{"formula": "ordered Si0.5Ge0.5", "sg": "P-3m1, trigonal", "xc": "r²SCAN", "formation enthalpy [eV atom⁻¹]": 0.03}
{"formula": "PtAg2SrGe", "sg": "I4mm, tetragonal", "xc": "PET-OMat-S (machine-learned potential)", "elastic modulus C44 [GPa]": 25.48, "Hill-averaged Poisson ratio": 0.357, "polycrystalline longitudinal sound velocity [km/s]": 3.337, "isotropic aggregate V_S [km/s]": 1.573, "Debye temperature from elastic wave velocities [K]": 188.0}
{"formula": "Al4HgSb4S", "sg": "R3m, rhombohedral", "xc": "HSE06", "minimum optical phonon frequency ω_min at the Γ point (imaginary modes negative) [cm⁻¹]": 23.24}
{"formula": "ordered Sn0.6Si0.3Ge0.1", "sg": "R3m, rhombohedral", "case": "under 3 GPa", "xc": "PBE0", "calculated bandgap energy [eV]": 0.90}